First-principles data

rhombohedral CdZn4S2Se3 (11-20) (R3m, #160), 6.0 Å thin film | HSE06 | mean distance to the nearest neighbour 2.362 Å | distance between the film's outermost nuclei 4.423 Å | shortest distance between two atoms 2.264 Å
tetragonal BaGaSbF (101) (P4/nmm, #129), 8.3 Å thin film | r²SCAN | mean distance to the nearest neighbour 2.642 Å | distance between the film's outermost nuclei 7.599 Å | shortest distance between two atoms 2.544 Å
rhombohedral BaRhCu2 (11-20) (R-3m, #166), 6.4 Å thin film | r²SCAN | mean distance to the nearest neighbour 2.596 Å | distance between the film's outermost nuclei 4.669 Å | shortest distance between two atoms 2.438 Å
Cs2CaCl2I2 (I4/mmm), (100) surface, 10.8 Å film | HSE06 | mean distance to the nearest neighbour 3.091 Å | distance between the film's outermost nuclei 8.603 Å | shortest distance between two atoms 2.685 Å
tetragonal Mg4PdAl (100) (I422, #97), 10.1 Å thin film | r²SCAN | mean distance to the nearest neighbour 2.693 Å | distance between the film's outermost nuclei 8.519 Å | shortest distance between two atoms 2.593 Å
cubic Cs2MnBr6 (110) (Fm-3m, #225), 11.2 Å thin film | HSE06 | mean distance to the nearest neighbour 2.750 Å | distance between the film's outermost nuclei 11.08 Å | shortest distance between two atoms 2.444 Å
orthorhombic MoCr (010) (Cmmm, #65), 6.4 Å thin film | GGA-PBEsol (remark: doubtful) | mean distance to the nearest neighbour 2.517 Å | distance between the film's outermost nuclei 4.329 Å | shortest distance between two atoms 2.457 Å
hexagonal YPdAs (11-20) (P6_3mc, #186), 6.4 Å thin film | r²SCAN | mean distance to the nearest neighbour 2.628 Å | distance between the film's outermost nuclei 4.766 Å | shortest distance between two atoms 2.479 Å
vacancy-ordered double perovskite Rb2HfCl6 (Fm-3m), (111) surface, 17.5 Å film | HSE06 | mean distance to the nearest neighbour 2.702 Å | distance between the film's outermost nuclei 14.77 Å | shortest distance between two atoms 2.439 Å
monoclinic CdHgZn3Te5 (010) (Cm, #8), 4.4 Å thin film | HSE06 | mean distance to the nearest neighbour 2.621 Å | distance between the film's outermost nuclei 3.135 Å | shortest distance between two atoms 2.575 Å
tetragonal TiHfCN (110) (P4/mmm, #123), 6.6 Å thin film | r²SCAN | mean distance to the nearest neighbour 2.162 Å | distance between the film's outermost nuclei 4.497 Å | shortest distance between two atoms 2.065 Å
monoclinic ZrSnS2Se2 (Cm, #8), two-dimensional structure, 1L | r2SCAN+D3(BJ) | mean distance to the nearest neighbour 2.599 Å | height between the outermost atoms 3.208 Å | lattice constant a 3.729 Å | lattice constant b 6.537 Å
hexagonal Ca3PdAl3Ge2 (10-10) (P-62m, #189), 18.0 Å thin film | r²SCAN | mean distance to the nearest neighbour 2.778 Å | distance between the film's outermost nuclei 17.20 Å | shortest distance between two atoms 2.651 Å
tetragonal LaUAs2 (110) (P4/mmm, #123), 11.8 Å thin film | GGA-PBEsol | mean distance to the nearest neighbour 2.888 Å | distance between the film's outermost nuclei 9.141 Å | shortest distance between two atoms 2.793 Å
orthorhombic ordered Cs0.5Li0.5I (100) (Immm, #71), 11.7 Å thin film | r²SCAN | mean distance to the nearest neighbour 2.976 Å | distance between the film's outermost nuclei 9.504 Å | shortest distance between two atoms 2.639 Å
LiCrSe2, (11-20) slab, roughly 7 Å in thickness, a {110} face of the cubic parent, outermost lithium substituted with copper | GGA-PBEsol | mean distance to the nearest neighbour 2.399 Å | height between the outermost atoms 5.745 Å | distance from a replaced site to the nearest atom of the rest of the film 2.307 Å